Relaxed structures from a DFT study of these cases:
- a Si vacancy with added 3 H near the interface of HfSiO4 on Si(001)
- a Si vacancy near the interface of HfSiO4 on Si(001)

They can include metastable forms and reference structures, such as a clean host or a free molecule. Learned potentials proposed many of the starting structures, and made any amorphous part.

A periodic cell (H7Hf19O88Si122, charge +1), relaxed in r2SCAN:
236
Lattice="10.8885 0 0 0 10.8885 0 -1.2979 0.0441 32.6726" pbc="T T T"
O 9.226 1.379 0.135
O 1.183 3.893 0.058
O 3.577 6.769 0.077
Si 0.242 5.189 0.443
Si 4.815 5.732 0.44
Si 5.619 10.201 0.453
Si 8.092 2.458 0.624
Si 7.417 8.596 0.617
Si 10.338 0.301 0.674
Si 2.258 2.837 0.736
Si 2.542 7.888 0.724
Si 9.317 4.136 1.724
Si 6.469 1.193 1.761
Si 6.44 6.822 1.794
Si 3.828 4.098 1.89
Si 3.835 9.477 1.863
Si 9.178 9.517 1.865
Si 1.024 1.363 2.037
Si 1.09 6.683 2.053
Si 5.167 2.629 3.142
Si 7.868 5.429 3.083
Si 10.536 8.118 3.212
Si 2.443 10.83 3.224
Si 10.559 2.79 3.282
Si 5.113 8.085 3.284
Si 7.841 10.856 3.267
Si 2.484 5.37 3.371
Si 6.539 4.024 4.49
Si 3.784 1.326 4.569
Si 9.205 1.363 4.593
Si 9.169 6.76 4.554
Si 1.056 9.466 4.561
Si 6.485 9.473 4.612
Si 1.062 4.042 4.674
Si 3.806 6.751 4.691
Si 7.848 2.7 5.942
Si 5.184 5.34 5.947
Si 10.552 5.427 5.942
Si 5.121 10.846 5.946
Si 10.583 10.854 5.915
Si 2.416 2.642 5.976
Si 2.41 8.132 5.962
Si 7.838 8.103 5.958
Si 1.047 1.287 7.331
Si 6.493 1.313 7.29
Si 3.8 3.987 7.321
Si 9.211 4.05 7.309
Si 6.489 6.734 7.328
Si 1.046 6.768 7.287
Si 3.761 9.496 7.329
Si 9.219 9.485 7.283
Si 2.415 5.392 8.618
Si -0.289 8.135 8.631
Si 7.839 10.833 8.649
Si 5.134 2.599 8.698
Si -0.325 2.669 8.664
Si 7.843 5.382 8.682
Si 5.12 8.117 8.679
Si 2.4 10.827 8.715
Si 9.178 1.307 10.017
Si 1.077 4.033 9.988
Si 6.474 3.993 10.025
Si 3.729 6.757 10.016
Si 9.238 6.78 9.957
Si 3.796 1.227 10.11
Si 1.028 9.466 10.059
Si 6.492 9.476 10.053
Si -0.339 5.388 11.291
Si 5.109 5.391 11.329
Si 7.934 8.142 11.337
Si 7.791 2.613 11.408
Si 2.458 2.698 11.36
Si 2.356 8.065 11.43
Si -0.351 10.846 11.377
Si 5.111 10.695 11.556
Si 1.086 1.314 12.635
Si 9.227 4.011 12.63
Si 6.624 6.661 12.567
Si 0.915 6.742 12.729
Si 3.797 4.073 12.764
Si 9.187 9.525 12.802
Si 6.407 1.301 12.86
Si 3.682 9.277 12.962
H 5.88 7.568 13.48
Si -0.252 2.703 13.922
Si 2.267 5.345 14.015
Si 7.88 5.332 13.998
Si 2.373 10.881 14.062
Si 5.101 2.76 14.225
Si -0.358 8.151 14.15
Si 7.813 10.879 14.215
H 3.006 6.455 14.873
Si 4.204 7.853 15.031
H 5.531 9.07 15.045
Si 9.194 1.535 15.304
Si 0.964 4.032 15.435
Si 9.02 6.841 15.385
Si 0.993 9.61 15.45
Si 3.616 1.418 15.489
Si 6.477 4.201 15.54
Si 6.627 9.731 15.971
Si 5.504 6.249 16.292
Si -0.283 0.263 16.62
Si -0.576 5.35 16.573
Si 8.233 3.072 16.827
Si 2.762 8.784 16.781
Si 4.884 0.123 16.941
Si 1.953 2.453 16.888
Si 7.34 7.619 16.913
O 0.839 1.282 17.305
O 9.278 4.271 17.254
H 4.557 6.066 17.433
O 0.269 6.225 17.631
O 3.786 9.893 17.631
H 9.827 10.44 17.663
O 8.138 2.114 18.108
O 2.216 8.091 18.136
O 5.324 1.079 18.181
O 2.328 2.987 18.361
O 7.643 7.48 18.504
Hf 0.653 7.243 19.231
O 3.181 0.782 19.738
Si 4.8 1.146 19.706
O 9.96 8.614 19.736
O -0.298 0.535 19.821
Hf 3.288 9.531 19.936
Hf 8.857 1.796 19.961
O 9.872 5.953 20.015
Hf 1.551 2.205 20.069
O 4.209 7.828 20.079
O 1.326 9.327 20.143
O -0.099 3.333 20.163
O 4.397 5.145 20.246
O 7.545 0.439 20.296
O 1.99 6.337 20.279
O 5.148 2.564 20.35
O 8.347 3.712 20.442
Hf 8.296 7.322 20.389
Si -0.184 9.911 20.446
O 5.239 10.626 20.471
Si 9.736 4.464 20.732
Si 3.557 6.464 20.708
O 2.731 3.324 21.122
Si 4.281 3.755 21.066
O 7.641 9.04 21.267
Si 6.665 10.412 21.442
O 7.098 6.273 21.673
O 1.412 1.046 21.919
O 3.174 9.836 22.047
O -0.505 9.935 22.024
O 9.353 1.696 22.093
O 9.96 4.788 22.311
O 3.629 6.658 22.29
O 9.331 7.425 22.359
O 4.913 4.004 22.563
O 5.758 9.292 22.584
Si 2.695 0.375 22.734
O 6.945 0.615 22.654
O 3.869 1.429 22.914
Si 8.053 1.711 23.127
Si 9.693 6.098 23.238
Hf 7.372 8.055 23.197
Hf -0.152 0.419 23.316
Hf 4.165 8.24 23.338
O 7.369 3.154 23.375
Hf 6.599 5.087 23.375
O 5.758 7.015 23.902
O 2.123 8.029 24.034
O 1.883 0.065 24.113
O 8.286 5.98 24.082
Hf 4.605 2.738 24.23
O 0.086 6.226 24.183
O 8.945 1.033 24.346
O 7.854 9.205 24.651
Si 1.382 6.853 24.893
O -0.206 10.044 24.941
O 5.693 1.329 25.017
O 5.666 4.423 25.193
O 2.471 5.691 25.228
O 4.011 9.258 25.169
O 3.034 3.143 25.344
Hf 1.783 9.462 25.735
Hf 8.897 10.355 25.805
Si 2.542 4.415 26.224
O 0.996 7.713 26.209
Si 5.934 1.118 26.581
Si 4.564 9.288 26.699
O 7.477 0.718 26.911
O 1.08 4.294 26.94
O -1.026 1.19 26.953
O 5.672 8.166 27.065
O 5.107 10.742 27.097
Hf 5.731 4.441 27.247
O 1.221 10.633 27.232
O 5.627 2.512 27.301
O 8.997 9.185 27.395
O 3.599 4.629 27.465
O 3.187 9.122 27.52
Si 0.23 0.786 27.831
O 7.647 4.716 27.76
O 1.159 2.022 28.4
Si 5.819 7.661 28.627
Hf 8.427 1.107 28.685
O 5.206 6.155 28.663
Hf 0.618 4.095 28.788
O 9.588 3.202 28.906
Si 8.493 8.896 28.897
Si 8.664 4.593 29.011
O 7.405 7.683 28.994
O 3.569 0.849 29.07
O -0.908 5.607 29.07
O -0.571 0.309 29.191
O 5.27 3.817 29.544
O 7.859 10.271 29.459
Si 2.337 1.697 29.582
O 1.634 5.715 29.648
O 4.928 8.585 29.587
Hf 3.69 5.048 29.707
Hf 3.359 9.78 29.668
O 7.179 2.072 29.782
O -1.066 8.507 29.812
O 2.428 3.309 29.906
O 1.63 8.764 29.926
Si 6.557 3.393 30.437
O 7.739 4.54 30.354
Hf 0.185 7.007 30.401
O 1.6 0.656 30.598
Hf 0.213 10.09 30.735
O 3.988 5.363 31.601
O 3.839 10.235 31.578
O -0.942 6.077 31.723
H 6.536 8.232 31.92
O 6.106 3.163 31.964
O -1.042 10.763 32.036
O 0.41 8.408 32.061
H 1.66 2.173 32.32

A periodic cell (H7Hf19O88Si122, charge +1), relaxed in r2SCAN:
236
Lattice="10.8885 0 0 0 10.8885 0 -1.2979 0.0441 32.6726" pbc="T T T"
O 1.222 3.926 0.041
O 9.252 1.418 0.124
O 3.609 6.806 0.065
Si 0.266 5.211 0.431
Si 4.841 5.762 0.416
Si 5.641 10.234 0.422
Si 8.113 2.491 0.612
Si 7.449 8.637 0.59
Si 10.358 0.337 0.668
Si 2.297 2.871 0.717
Si 2.562 7.915 0.703
Si 6.496 1.222 1.744
Si 9.346 4.167 1.707
Si 6.474 6.859 1.762
Si 3.86 9.514 1.831
Si 3.861 4.134 1.877
Si 9.203 9.552 1.854
Si 1.059 1.4 2.015
Si 1.12 6.71 2.038
Si 5.207 2.669 3.124
Si 7.907 5.474 3.058
Si 5.147 8.131 3.248
Si 10.573 8.156 3.193
Si 2.483 10.871 3.199
Si 7.872 0.007 3.252
Si 10.598 2.83 3.26
Si 2.523 5.41 3.357
Si 3.824 1.366 4.546
Si 6.584 4.069 4.465
Si 9.209 6.798 4.535
Si 1.099 9.507 4.535
Si 9.245 1.406 4.568
Si 6.519 9.509 4.589
Si 1.098 4.082 4.654
Si 3.847 6.805 4.664
Si 10.633 0.012 5.885
Si 7.901 2.751 5.919
Si 5.24 5.405 5.913
Si 10.592 5.466 5.927
Si 7.882 8.146 5.935
Si 2.448 8.178 5.946
Si 5.164 10.888 5.922
Si 2.462 2.688 5.951
Si 9.272 9.533 7.245
Si 1.091 1.337 7.305
Si 6.544 1.362 7.253
Si 3.842 4.065 7.267
Si 9.259 4.092 7.304
Si 1.083 6.81 7.272
Si 6.551 6.776 7.315
Si 3.808 9.539 7.306
Si 5.201 2.704 8.622
Si 2.46 5.438 8.601
Si -0.261 8.172 8.613
Si 7.908 10.887 8.606
Si -0.266 2.716 8.661
Si 7.909 5.433 8.69
Si 5.169 8.158 8.653
Si 2.452 10.881 8.689
Si 9.233 1.349 10.003
Si 3.831 1.384 10.002
Si 6.526 4.046 10.015
Si 1.126 4.089 9.991
Si 3.795 6.786 9.992
Si 9.291 6.831 9.989
Si 1.064 9.518 10.017
Si 6.568 9.521 9.986
Si 5.146 5.409 11.343
Si -0.238 5.464 11.333
Si 5.244 0.021 11.369
Si 7.863 2.677 11.396
Si 2.52 2.767 11.373
Si 2.409 8.093 11.395
Si 7.946 8.18 11.356
Si -0.305 10.868 11.367
Si 3.638 9.709 12.511
Si 1.125 1.36 12.6
Si 9.275 4.088 12.629
Si 6.586 6.736 12.601
Si 3.834 4.122 12.821
Si 1.05 6.772 12.817
Si 9.232 9.549 12.793
Si 6.503 1.362 12.854
H 5.753 7.634 13.444
Si -0.208 2.742 13.929
Si 7.89 5.378 14.021
Si 2.446 0.044 14.064
Si -0.321 8.164 14.146
Si 5.16 2.76 14.234
Si 2.429 5.436 14.206
Si 7.88 10.892 14.214
H 4.125 7.844 14.492
H 5.65 9.044 14.849
Si 9.313 1.488 15.286
Si 1.029 4.028 15.43
Si 9.077 6.833 15.411
Si 1.114 9.565 15.402
Si 3.683 1.414 15.519
Si 6.596 4.112 15.563
Si 3.71 6.882 15.565
Si 6.617 9.652 15.821
Si -0.162 0.206 16.597
Si -0.51 5.33 16.593
Si 5.603 5.974 16.608
Si 8.348 2.999 16.807
Si 1.994 2.446 16.905
Si 7.329 7.596 16.875
Si 2.693 8.575 16.864
Si 4.903 10.849 16.88
O 0.9 1.253 17.342
O 9.35 4.232 17.26
O 3.85 9.667 17.496
H 9.947 10.345 17.612
O 0.316 6.227 17.659
H 5.17 5.642 17.99
O 8.199 2.049 18.089
O 5.298 0.9 18.158
O 2.008 8.309 18.318
O 2.342 2.977 18.387
O 7.623 7.523 18.481
Hf 0.544 7.192 19.33
O 3.106 0.662 19.66
Si 4.735 1.034 19.661
O -0.334 0.461 19.849
O 9.874 8.589 19.775
Hf 8.812 1.731 19.969
Hf 1.49 2.129 20.034
O 9.786 5.901 20
Hf 3.146 9.448 19.972
O -0.148 3.28 20.149
O 4.125 7.765 20.062
O 4.319 5.073 20.25
O 7.478 0.4 20.302
O 5.052 2.475 20.284
O 1.931 6.271 20.296
O 8.289 3.652 20.432
Hf 8.207 7.299 20.372
O 1.224 9.203 20.422
Si -0.271 9.856 20.537
O 5.164 10.561 20.497
Si 9.676 4.405 20.719
Si 3.499 6.401 20.719
Si 4.212 3.664 21.04
O 2.665 3.224 21.12
O 7.563 8.998 21.268
Si 6.593 10.376 21.452
O 7.02 6.236 21.657
O 1.362 0.972 21.913
O 9.303 1.686 22.107
O 3.145 9.789 22.088
O -0.686 9.936 22.092
O 9.917 4.746 22.293
O 3.593 6.613 22.297
O 9.272 7.376 22.336
O 4.868 3.926 22.528
O 5.712 9.257 22.616
O 6.893 0.582 22.659
Si 2.644 0.327 22.751
O 3.815 1.385 22.924
Si 7.994 1.684 23.129
Si 9.639 6.054 23.22
Hf 7.327 8.019 23.203
Hf -0.21 0.415 23.341
Hf 6.533 5.056 23.345
Hf 4.116 8.202 23.349
O 7.304 3.123 23.374
O 5.716 6.977 23.91
O 2.066 8.007 24.032
O 1.829 0.041 24.133
O 8.23 5.932 24.058
Hf 4.566 2.698 24.219
O 0.03 6.199 24.169
O 8.884 1.016 24.358
O 7.818 9.161 24.661
Si 1.326 6.827 24.884
O 5.658 1.301 25.021
O -0.255 10.032 24.965
O 5.611 4.398 25.176
O 2.425 5.671 25.208
O 3.96 9.23 25.173
O 2.998 3.12 25.336
Hf 1.73 9.435 25.74
Hf 8.841 10.333 25.807
Si 2.511 4.399 26.209
O 0.943 7.681 26.206
Si 5.895 1.101 26.586
Si 4.524 9.27 26.696
O 7.435 0.697 26.922
O -1.064 1.179 26.949
O 1.051 4.283 26.93
O 5.644 8.159 27.061
O 5.063 10.726 27.097
Hf 5.701 4.429 27.222
O 1.188 10.616 27.242
O 5.598 2.5 27.3
O 3.572 4.622 27.447
O 8.963 9.176 27.404
O 3.152 9.099 27.524
O 7.62 4.714 27.734
Si 0.197 0.779 27.823
O 1.129 2.017 28.386
O 5.182 6.144 28.645
Si 5.793 7.652 28.621
Hf 8.397 1.103 28.683
Hf 0.591 4.093 28.776
O 9.561 3.208 28.89
Si 8.462 8.895 28.905
O 3.543 0.849 29.046
Si 8.64 4.602 28.985
O 7.377 7.679 29
O -0.929 5.613 29.051
O -0.601 0.314 29.19
O 5.244 3.81 29.538
O 7.831 10.27 29.47
Si 2.314 1.696 29.562
O 1.614 5.715 29.634
O 4.899 8.571 29.583
Hf 3.67 5.046 29.687
Hf 3.34 9.782 29.65
O 7.162 2.078 29.787
O -1.091 8.511 29.813
O 2.404 3.307 29.887
O 1.612 8.763 29.914
O 7.716 4.557 30.329
Si 6.54 3.406 30.425
Hf 0.173 7.014 30.376
O 1.586 0.655 30.586
Hf 0.198 10.092 30.721
O 3.989 5.377 31.577
O 3.851 10.262 31.552
O -0.948 6.093 31.709
H 6.579 8.278 31.896
O 6.108 3.193 31.962
O 0.409 8.415 32.048
O -1.034 10.778 32.034
H 1.706 2.208 32.304

A periodic cell (H7Hf19O88Si122, charge +2, net moment 1 μB), relaxed in r2SCAN:
236
Lattice="10.8885 0 0 0 10.8885 0 -1.2979 0.0441 32.6726" pbc="T T T"
O 9.247 1.427 0.145
O 1.21 3.932 0.059
O 3.608 6.817 0.088
Si 0.261 5.225 0.421
Si 4.838 5.766 0.409
Si 5.631 10.237 0.417
Si 8.107 2.505 0.613
Si 7.444 8.643 0.586
Si 10.356 0.344 0.673
Si 2.29 2.874 0.716
Si 2.551 7.925 0.698
Si 6.485 1.231 1.745
Si 9.342 4.182 1.719
Si 6.468 6.867 1.764
Si 3.85 9.523 1.839
Si 3.856 4.14 1.877
Si 9.192 9.558 1.859
Si 1.054 1.411 2.028
Si 1.109 6.721 2.044
Si 5.2 2.678 3.124
Si 7.895 5.485 3.062
Si 5.135 8.137 3.248
Si 10.564 8.167 3.195
Si 2.473 10.877 3.206
Si 7.862 0.02 3.251
Si 10.587 2.842 3.265
Si 2.512 5.415 3.353
Si 3.824 1.369 4.548
Si 6.579 4.072 4.47
Si 9.207 6.8 4.539
Si 1.094 9.509 4.542
Si 9.24 1.408 4.572
Si 6.519 9.51 4.587
Si 1.099 4.083 4.661
Si 3.843 6.807 4.665
Si 10.626 0.016 5.888
Si 7.894 2.756 5.922
Si 5.233 5.409 5.914
Si 10.586 5.47 5.93
Si 2.441 8.18 5.946
Si 7.877 8.151 5.936
Si 5.16 10.892 5.921
Si 2.459 2.69 5.955
Si 9.274 9.529 7.247
Si 1.094 1.331 7.305
Si 6.548 1.354 7.252
Si 3.845 4.06 7.268
Si 9.262 4.086 7.304
Si 1.088 6.805 7.272
Si 6.553 6.772 7.312
Si 3.813 9.532 7.302
Si 5.201 2.701 8.621
Si 2.461 5.435 8.602
Si -0.262 8.169 8.613
Si 7.907 10.882 8.608
Si -0.264 2.713 8.659
Si 7.909 5.432 8.686
Si 5.171 8.156 8.651
Si 2.454 10.876 8.685
Si 9.242 1.339 9.998
Si 3.839 1.37 9.999
Si 6.535 4.035 10.01
Si 1.133 4.08 9.987
Si 3.806 6.776 9.989
Si 9.297 6.821 9.987
Si 1.076 9.506 10.014
Si 6.573 9.509 9.985
Si 5.153 5.4 11.34
Si -0.233 5.456 11.33
Si 7.87 2.668 11.392
Si 2.523 2.759 11.37
Si 2.417 8.082 11.392
Si 7.949 8.171 11.355
Si -0.299 10.859 11.362
Si 5.25 10.9 11.367
Si 3.639 9.704 12.511
Si 1.133 1.348 12.595
Si 9.285 4.075 12.624
Si 6.597 6.72 12.6
Si 6.512 1.351 12.848
Si 3.843 4.11 12.815
Si 1.059 6.759 12.811
Si 9.241 9.537 12.786
H 5.764 7.608 13.453
Si -0.202 2.733 13.929
Si 7.901 5.364 14.018
Si 2.449 0.038 14.067
Si -0.313 8.153 14.14
Si 5.168 2.751 14.23
Si 2.438 5.428 14.205
Si 7.887 10.882 14.21
H 4.129 7.837 14.488
H 5.658 9.038 14.836
Si 9.318 1.476 15.281
Si 1.038 4.018 15.425
Si 9.083 6.826 15.403
Si 1.117 9.551 15.396
Si 3.692 1.411 15.514
Si 6.603 4.104 15.559
Si 3.715 6.876 15.564
Si 6.623 9.641 15.811
Si -0.162 0.191 16.594
Si -0.5 5.327 16.595
Si 5.608 5.965 16.607
Si 8.356 2.989 16.808
Si 1.997 2.435 16.908
Si 7.335 7.588 16.875
Si 2.696 8.569 16.867
Si 4.911 10.843 16.877
O 9.358 4.225 17.248
O 0.906 1.238 17.32
O 3.858 9.659 17.469
H 9.949 10.334 17.611
O 0.323 6.229 17.652
H 5.176 5.625 17.988
O 8.208 2.037 18.084
O 5.303 0.889 18.156
O 2.004 8.316 18.316
O 2.338 2.968 18.386
O 7.631 7.518 18.476
Hf 0.546 7.194 19.333
O 3.107 0.657 19.654
Si 4.736 1.031 19.659
O -0.331 0.458 19.849
O 9.874 8.589 19.774
Hf 8.815 1.726 19.975
Hf 1.493 2.129 20.05
O 9.791 5.9 19.995
O 4.128 7.767 20.047
Hf 3.147 9.45 20.001
O -0.143 3.278 20.151
O 4.325 5.075 20.242
O 7.475 0.4 20.304
O 5.052 2.474 20.275
O 1.937 6.271 20.289
O 8.293 3.65 20.424
Hf 8.209 7.298 20.375
O 1.222 9.193 20.43
Si -0.272 9.854 20.54
O 5.162 10.561 20.501
Si 9.679 4.404 20.717
Si 3.506 6.404 20.712
Si 4.219 3.666 21.034
O 2.672 3.228 21.121
O 7.561 8.997 21.268
Si 6.592 10.374 21.456
O 7.022 6.235 21.655
O 1.364 0.971 21.915
O 9.301 1.685 22.107
O 3.143 9.788 22.098
O -0.688 9.938 22.095
O 9.916 4.745 22.291
O 3.599 6.622 22.289
O 9.275 7.375 22.331
O 4.875 3.928 22.522
O 5.71 9.254 22.619
O 6.892 0.58 22.662
Si 2.644 0.329 22.759
O 3.817 1.385 22.922
Si 7.993 1.683 23.131
Si 9.643 6.054 23.218
Hf 7.329 8.017 23.205
Hf -0.212 0.416 23.344
Hf 6.539 5.055 23.343
O 7.305 3.123 23.375
Hf 4.122 8.197 23.36
O 5.719 6.975 23.914
O 2.067 8.01 24.035
O 1.826 0.047 24.139
O 8.233 5.936 24.056
Hf 4.566 2.702 24.213
O 0.035 6.198 24.166
O 8.883 1.015 24.359
O 7.817 9.16 24.662
Si 1.327 6.828 24.884
O 5.657 1.311 25.023
O -0.256 10.033 24.969
O 5.612 4.401 25.174
O 2.431 5.675 25.209
O 3.954 9.235 25.18
O 3.001 3.122 25.336
Hf 1.721 9.438 25.741
Hf 8.837 10.333 25.808
Si 2.512 4.4 26.205
O 0.943 7.681 26.208
Si 5.892 1.109 26.587
Si 4.521 9.282 26.7
O 7.429 0.693 26.923
O -1.069 1.183 26.95
O 1.05 4.286 26.924
O 5.645 8.177 27.071
O 5.048 10.742 27.1
Hf 5.703 4.437 27.212
O 5.612 2.509 27.309
O 1.178 10.606 27.258
O 3.57 4.62 27.45
O 8.956 9.18 27.409
O 3.153 9.102 27.536
O 7.616 4.73 27.735
Si 0.19 0.782 27.823
O 1.126 2.02 28.384
O 5.176 6.151 28.642
Si 5.787 7.659 28.627
Hf 8.388 1.112 28.68
Hf 0.588 4.096 28.768
O 9.558 3.222 28.886
Si 8.45 8.904 28.908
Si 8.637 4.615 28.983
O 7.368 7.687 29.014
O 3.539 0.85 29.055
O -0.931 5.627 29.051
O -0.611 0.329 29.196
O 5.241 3.815 29.548
O 7.824 10.281 29.474
Si 2.308 1.7 29.561
O 1.612 5.721 29.63
O 4.889 8.571 29.596
Hf 3.329 9.779 29.636
Hf 3.668 5.049 29.674
O 7.167 2.085 29.805
O -1.101 8.523 29.817
O 2.397 3.311 29.888
O 1.595 8.764 29.913
O 7.717 4.57 30.331
Si 6.542 3.419 30.426
Hf 0.168 7.023 30.354
O 1.576 0.661 30.588
Hf 0.188 10.101 30.714
O 3.981 5.387 31.575
O 3.834 10.26 31.557
O -0.946 6.105 31.709
H 6.579 8.281 31.895
O 6.112 3.214 31.97
O 0.403 8.422 32.05
O -1.031 10.785 32.049
H 1.687 2.207 32.3

A periodic cell (H7Hf19O88Si122, charge +1), relaxed in r2SCAN:
236
Lattice="10.8885 0 0 0 10.8885 0 -1.2979 0.0441 32.6726" pbc="T T T"
O 1.239 3.931 0.046
O 9.267 1.423 0.129
O 3.625 6.813 0.07
Si 0.28 5.213 0.438
Si 4.855 5.766 0.422
Si 5.656 10.239 0.425
Si 8.126 2.496 0.618
Si 7.464 8.643 0.594
Si 10.371 0.343 0.677
Si 2.313 2.875 0.723
Si 2.576 7.919 0.709
Si 9.361 4.171 1.714
Si 6.511 1.226 1.751
Si 6.49 6.864 1.767
Si 3.875 9.522 1.835
Si 3.877 4.139 1.883
Si 9.217 9.557 1.862
Si 1.074 1.406 2.022
Si 1.136 6.713 2.044
Si 5.224 2.674 3.13
Si 7.925 5.481 3.065
Si 10.591 8.161 3.2
Si 2.5 10.878 3.206
Si 7.888 0.011 3.26
Si 10.614 2.836 3.269
Si 5.164 8.141 3.252
Si 2.541 5.415 3.366
Si 6.6 4.076 4.47
Si 9.227 6.805 4.545
Si 1.115 9.514 4.542
Si 3.839 1.375 4.554
Si 9.26 1.412 4.576
Si 6.536 9.516 4.6
Si 1.113 4.09 4.665
Si 3.862 6.82 4.666
Si 10.65 0.018 5.893
Si 7.914 2.755 5.926
Si 5.259 5.422 5.911
Si 10.613 5.476 5.941
Si 7.904 8.154 5.946
Si 5.177 10.894 5.932
Si 2.48 2.697 5.962
Si 2.463 8.186 5.956
Si 1.107 1.342 7.312
Si 6.552 1.373 7.262
Si 3.858 4.096 7.261
Si 9.272 4.099 7.308
Si 1.097 6.827 7.29
Si 6.567 6.787 7.322
Si 3.82 9.547 7.319
Si 9.295 9.538 7.258
Si 5.208 2.736 8.613
Si 2.486 5.459 8.617
Si -0.234 8.191 8.645
Si 7.918 10.888 8.61
Si -0.25 2.722 8.662
Si 7.928 5.439 8.696
Si 5.187 8.163 8.665
Si 2.464 10.888 8.701
Si 9.247 1.348 9.996
Si 3.845 1.423 9.977
Si 1.14 4.105 9.985
Si 6.538 4.059 10.021
Si 3.814 6.806 10.026
Si 9.303 6.839 10.003
Si 6.57 9.54 9.998
Si 1.113 9.505 10.059
Si 5.218 0.072 11.317
Si -0.205 5.478 11.342
Si 7.89 2.684 11.391
Si 2.515 2.773 11.367
Si 5.165 5.412 11.366
Si 7.933 8.169 11.367
Si -0.296 10.869 11.359
Si 2.491 8.146 11.452
Si 1.102 1.38 12.598
Si 9.303 4.09 12.623
Si 6.62 6.707 12.65
Si 3.824 9.684 12.66
Si 6.496 1.369 12.812
Si 3.842 4.109 12.82
Si 1.106 6.781 12.815
Si 9.252 9.525 12.777
H 5.835 7.526 13.594
H 4.782 9.136 13.672
Si -0.238 2.716 13.918
Si 2.422 0.077 13.994
Si 7.935 5.347 14.021
Si -0.288 8.15 14.143
Si 5.171 2.738 14.236
Si 2.446 5.415 14.222
Si 7.835 10.822 14.163
H 4.285 7.728 14.697
Si 9.293 1.419 15.278
Si 1.041 3.979 15.41
Si 9.129 6.8 15.409
Si 1.167 9.554 15.372
Si 3.685 1.369 15.491
Si 6.633 4.073 15.549
Si 3.722 6.776 15.69
Si 6.785 9.715 15.962
Si -0.147 0.151 16.579
Si -0.474 5.287 16.604
Si 5.639 5.88 16.678
Si 8.362 2.953 16.801
Si 2.003 2.401 16.905
Si 7.346 7.541 16.856
Si 2.706 8.544 16.875
Si 4.912 10.819 16.876
O 9.372 4.187 17.243
O 0.888 1.225 17.319
O 3.885 9.623 17.491
H 9.971 10.296 17.606
O 0.347 6.177 17.679
O 5.271 0.896 18.147
O 8.204 2.023 18.096
H 5.36 5.536 18.095
O 1.984 8.336 18.325
O 2.33 2.944 18.387
O 7.606 7.517 18.473
Hf 0.54 7.182 19.332
O 3.092 0.643 19.66
Si 4.72 1.022 19.656
O 9.868 8.58 19.774
O -0.332 0.449 19.855
Hf 8.811 1.719 19.976
Hf 1.479 2.114 20.044
O 9.774 5.892 19.994
Hf 3.133 9.436 19.991
O -0.154 3.271 20.15
O 4.117 7.754 20.057
O 7.473 0.389 20.303
O 5.037 2.461 20.281
O 4.307 5.061 20.252
O 1.924 6.267 20.303
O 8.284 3.641 20.433
Hf 8.196 7.293 20.366
O 1.215 9.181 20.453
Si -0.278 9.842 20.546
O 5.158 10.553 20.494
Si 9.669 4.397 20.716
Si 3.494 6.392 20.723
Si 4.203 3.651 21.043
O 2.657 3.212 21.125
O 7.555 8.989 21.264
Si 6.587 10.368 21.452
O 7.014 6.229 21.653
O 1.358 0.96 21.922
O 9.3 1.679 22.113
O 3.144 9.782 22.1
O -0.703 9.93 22.098
O 9.917 4.741 22.288
O 3.594 6.607 22.3
O 9.268 7.368 22.329
O 4.865 3.916 22.527
O 5.708 9.249 22.617
O 6.888 0.574 22.66
Si 2.641 0.32 22.762
O 3.812 1.378 22.931
Si 7.99 1.675 23.133
Si 9.638 6.049 23.215
Hf 7.326 8.012 23.203
Hf -0.215 0.404 23.349
Hf 6.53 5.049 23.345
O 7.298 3.114 23.377
Hf 4.117 8.194 23.356
O 5.717 6.97 23.912
O 2.067 8.001 24.036
O 1.826 0.034 24.143
O 8.229 5.925 24.053
Hf 4.571 2.691 24.223
O 0.027 6.198 24.166
O 8.878 1.006 24.363
O 7.819 9.151 24.662
Si 1.324 6.819 24.885
O 5.663 1.294 25.024
O -0.259 10.022 24.971
O 5.613 4.394 25.177
O 2.422 5.662 25.206
O 3.961 9.223 25.178
O 3.003 3.114 25.341
Hf 1.731 9.427 25.749
Hf 8.839 10.323 25.814
Si 2.515 4.394 26.211
O 0.943 7.671 26.209
Si 5.896 1.096 26.591
Si 4.525 9.266 26.702
O 7.434 0.687 26.93
O 1.055 4.279 26.933
O -1.064 1.172 26.953
O 5.65 8.16 27.066
O 5.057 10.725 27.1
Hf 5.705 4.427 27.224
O 1.187 10.61 27.247
O 5.603 2.498 27.302
O 3.576 4.621 27.448
O 8.965 9.168 27.41
O 3.152 9.092 27.529
O 7.623 4.714 27.736
Si 0.198 0.775 27.827
O 1.131 2.014 28.389
O 5.186 6.142 28.647
Si 5.798 7.649 28.626
Hf 8.399 1.1 28.689
Hf 0.595 4.09 28.78
O 9.564 3.206 28.891
Si 8.466 8.89 28.913
O 3.546 0.848 29.048
Si 8.644 4.601 28.986
O 7.38 7.675 29.008
O -0.924 5.612 29.054
O -0.598 0.312 29.196
O 5.249 3.808 29.542
O 7.835 10.266 29.476
Si 2.317 1.694 29.564
O 1.619 5.713 29.638
O 4.903 8.568 29.588
Hf 3.675 5.044 29.692
Hf 3.346 9.782 29.658
O 7.166 2.076 29.791
O -1.086 8.509 29.82
O 2.407 3.305 29.889
O 1.619 8.763 29.92
O 7.721 4.557 30.33
Si 6.545 3.406 30.43
Hf 0.18 7.014 30.382
O 1.591 0.654 30.59
Hf 0.203 10.091 30.727
O 3.997 5.378 31.58
O 3.863 10.267 31.555
O -0.939 6.093 31.714
H 6.597 8.285 31.9
O 6.119 3.195 31.968
O -1.023 10.78 32.043
O 0.418 8.415 32.054
H 1.722 2.212 32.31
